Calculated properties

Pt2Cd [I41/amd] / RPBE (remark: on (116)) / RPBE electric double-layer capacitance: 15.5 μF/cm² / potential of zero charge (RPBE): -0.01 V
tetragonal Co3Pd5 [P4/mmm, tetragonal] / RPBE (remark: on (001)) / RPBE electric double-layer capacitance: 15.6 μF/cm² / potential of zero charge (RPBE): -0.07 V
Sn3Se4 [R-3m] / RPBE (remark: on (0001)) / RPBE electric double-layer capacitance: 13.1 μF/cm² / potential of zero charge (RPBE): 0.25 V
rhombohedral Bi2InTe4 [R-3m, rhombohedral] / RPBE (remark: on (0001)) / RPBE electric double-layer capacitance: 13.6 μF/cm² / potential of zero charge (RPBE): -0.17 V
monoclinic InSn4Bi [C2/m, monoclinic] / RPBE (remark: on (112)) / RPBE electric double-layer capacitance: 15.9 μF/cm² / potential of zero charge (RPBE): -0.92 V
Mn3Co4Ge [I4/mmm] / RPBE (remark: on (001)) / RPBE electric double-layer capacitance: 18.3 μF/cm² / potential of zero charge (RPBE): -0.99 V
hexagonal Ni2BiTe [P-6m2, hexagonal] / RPBE (remark: on (0001)) / RPBE electric double-layer capacitance: 15.6 μF/cm² / potential of zero charge (RPBE): -0.66 V